First-principles data

At the r2SCAN+rVV10 level, InS in Fm-3m shows a shear modulus of 16 GPa and a Young's modulus of 44 GPa.
At the r2SCAN+rVV10 level, Ta (110) on a rock salt-type MgO (110) substrate shows a spacing of 2.16 Å.
According to r2SCAN, a film of HfNb on HfO2 (remark: a learned potential made the glass; this method failed a lab check: effective work function on HfO₂) has an effective work function of 3.57 eV.
At the r2SCAN level, SrLa4AcGa5HfO18 in P3 shows a net magnetic moment of 0.00 μB per atom.
At the r2SCAN level, PZr3 in I-4, #82 shows a shear modulus of 71 GPa and a Young's modulus of 179 GPa.
According to r2SCAN+rVV10 with HSE06 band edges, Fm-3m LiF(100) on F-43m CdSe(110), fit 2 has a valence offset (film less substrate) of -3.84 eV and a conduction offset (film less substrate) of 6.62 eV.
According to r2SCAN+rVV10, I4/mmm ZrAl3(001) on Fm-3m CaS(100) has a shortest distance across of 2.69 Å and an interface dipole of 1.33 eV.
At the r2SCAN+rVV10 level, SrTiO3 (100)/CaZrO3 (010) shows a work of separation of 2.96 J/m², a shortest distance across of 1.92 Å and an interface dipole of 1.74 eV.